Simulation summary

When the aqueous conversion of [Ce(C3H2O4)2(H2O)4]⁻ (square antiprismatic, doublet, ligand bound by 4 carboxyl O) to [Ce(C3H2O4)2(H2O)4]⁻ (capped octahedral, doublet, ligand bound by 3 carboxyl O) (ligand, in any protonation state: malonate) is calculated with PBE0-D3(BJ)/SMD//B3LYP-D4 with no outer waters (remark: not checked against measurements), the standard Gibbs energy change at 25 °C is 9.8 kJ/mol.
When the aqueous conversion of [Y(HSO4)(H2O)8]²⁺ (tricapped trigonal prismatic, singlet, ligand bound by 1 sulfuryl O, protonated at sulfuryl O) to [Y(HSO4)(H2O)7]²⁺ (dodecahedral, singlet, ligand bound by 1 sulfuryl O, protonated at sulfuryl O) (balanced by liquid water; ligand, in any protonation state: sulfate) is calculated with ωB97M-V/SMD//B3LYP-D4 with 12 explicit outer waters and a learned potential's vibrations (remark: not checked against measurements; unsure by about 10 kJ/mol), the standard Gibbs energy change at 25 °C is 0.0 kJ/mol.